Simulation summary

Compound  Space group  Case  Method  Remark  Result
Bi₂InSb₃Te₉  Cm  ultrathin sheet, 1 layer  PBE+D3(BJ)  -  nearest-neighbor distance averaged over all atoms 3.009 angstrom; thickness between the outermost atoms 7.463 angstrom; cell length a 4.274 angstrom; unit-cell edge length b 22.17 angstrom
Bi₆Te₆SeS₂  -  ultrathin sheet  DFT (PBE)  -  E_vac − E_VBM 5.47 eV
Al₄P₃As  R3m  -  DFT (PBEsol)  -  cell length a 3.905 angstrom; unit cell dimension c 76.52 angstrom
epsilon-Cu₃Sn  Pmmn  (001) face, 9.6 Å film  DFT (PBEsol)  -  density of states within about 0.2 eV of the Fermi energy 0.385 states/eV per atom
ZrWCB  R3m  neutral V_Zr defect, 28-atom cell, from the pure elements  DFT (PBE)  -  formation enthalpy 5.60 eV
BiSb₃Te₂Se₄  -  ultrathin sheet  revPBE  doubtful: it includes the strain energy of another functional's geometry  alloy formation energy referenced to the corresponding BiSb₃Te₆ and BiSb₃Se₆ sheets 14.96 meV/atom
MgHgTe₂  R3m  (11-20) face, 6.9 Å film  DFT (PBEsol)  -  surface energy 0.29 J/m^2
Re3WS4Se4  P-6m2  -  PBE+D3(BJ)  -  net spin moment 0.02 μB/atom
InP  -  (110) slab, about 12 Å thick  DFT (LDA)  -  cell length a 4.117 angstrom; unit-cell edge length b 5.823 angstrom; nearest-neighbor distance averaged over all atoms 2.505 angstrom; thickness between the outermost atoms 10.80 angstrom
InGaPSb  Pmm2  -  DFT (PBEsol)  -  alloy formation enthalpy from the P-4m2 parent compounds In₂PSb and Ga₂PSb 17.73 meV/atom
Al₄P₂AsSb  R3m  -  HSEsol  -  calculated direct gap Eg,dir 1.360 eV
ReFe₃  P6₃/mmc  -  DFT (PBE)  -  cell length a 5.082 angstrom; unit cell dimension c 4.051 angstrom
Cd₃ZnSeSTe₂  Cm  -  DFT (PBEsol)  -  enthalpy of formation -0.48 eV per atom
Cd₂PCl  -  (11-20) slab, about 9 Å thick (on the ordered crystal's own axes), with As for the outermost P  DFT (PBEsol)  -  electron affinity χ 4.38 eV
TiGeSi  Fdd2  (010) surface, 6.4 Å film  DFT (LDA)  -  nearest-neighbor distance averaged over all atoms 2.572 angstrom; height difference between the highest and lowest nuclei in the film 4.503 angstrom; shortest interatomic distance 2.537 angstrom
SiGe  P1  neutral V_Ge defect (site 2 of 5), 30-atom cell, Ge-rich  DFT (r2SCAN)  doubtful: a label or description may not fit the structure that was computed  formation enthalpy 3.30 eV
Hf2ZrSe6  P-31m  sheet, 4 layers  optB88-vdW  -  calculated direct gap Eg,dir 1.169 eV
SnGeSi₂O₈  Cmmm  neutral Ge_Si defect, 24-atom cell, from the pure elements  DFT (PBE)  -  formation enthalpy 2.81 eV
NbSe₂  P6₃/mmc  neutral V_Se defect (site 1 of 2), 36-atom cell  GFN1-xTB (tight binding)  -  density of states within about 0.4 eV of the Fermi energy 0.996 states/eV per atom
TaSi₂  -  (001) slab, about 8 Å thick, with Ge for the outermost Si  MS2  -  electron work function 4.17 eV
Y₃In₂N₅  R-3m  (11-20) face, 5.2 Å film  hybrid DFT (HSE06)  -  calculated energy gap 0.76 eV
Fe₄Ni  Fmmm  -  PET-OMat-S (machine-learned potential)  -  volume 11.4 Å3/atom
Hf₃Rh₃Si₂Ge  P-6  -  PET-MAD-S 1.6 (machine-learned potential)  -  arithmetic mean of the Voigt and Reuss shear moduli 88.97 GPa; E_VRH 228.1 GPa; highest Γ-point phonon frequency of the simulation cell 365.6 cm-1; Poisson's ratio (Hill) 0.282; longitudinal acoustic velocity (polycrystalline average) 5.067 km/s; polycrystalline transverse sound velocity 2.793 km/s
NaCl  -  neutral V_Cl defect, 32-atom cell  DFT (LDA)  -  total spin magnetic moment of the cell 0.976 μB; largest single-site spin moment (m_max) 0.013 μB